Computed values

[r2SCAN meta-GGA] Mn4RuPd3 (space group I4/mmm): net magnetization = 0.0 μB per atom
[r2SCAN meta-GGA] Au2Mg4P3 (space group R-3m): atomic volume = 21 Å³ per atom
[GGA-PBE] ZrFe2Ir5 (space group I4/mmm): ρ = 16.65 g/cm3, decomposition energy (negative if stable) = 38 meV atom⁻¹, cohesive energy of the solid = 6.97 eV per atom, D(EF) = 0.55 per eV per atom
[r2SCAN+U] MnGe2F6 (space group P42/m): ρ = 2.71 g/cm3, decomposition energy (negative if stable) = 65 meV atom⁻¹